## Ga-I
LDA results
density of states within about 0.2 eV of the Fermi level: 0.215 states/eV per atom
mean Fermi velocity: 8.037 10⁵ m/s

## Zr<sub>2</sub>W [Cmmm]
GGA-PBEsol results
formation energy: 0.1 eV/atom

## zinc-blende ZnS [F-43m], +1% biaxial strain in the (111) plane
Stillinger-Weber (force field) results
energy relative to the unstrained cell: 1.155 meV/atom
mean in-plane stress, positive in tension: 0.921 GPa

## Ge2BiSb3Te8 [Pm], +1% biaxial strain in the (001) plane
PBE0@PBE results
remark: doubtful: the step to a band edge, which was taken from another method's bands, may not hold here
theoretical smallest direct gap: 0.991 eV